Sc3ZnO [Pm-3m] was studied in PBEsol, harmonic, where its minimum PBEsol ω_opt at Γ (< 0 if imaginary) equals 143 1/cm, its ω_max(Γ) (PBEsol, no NAC) equals 516 1/cm, its minimum phonon wavenumber over wave vectors that double the unit cell (DFT-PBEsol, negative when imaginary) equals 18 1/cm, its GGA-PBEsol frequency of the leading phonon instability (negative, 0 if absent) equals 0 1/cm, its PBEsol highest phonon frequency ω_max equals 516 1/cm and its average phonon wavenumber in GGA-PBEsol equals 243 1/cm.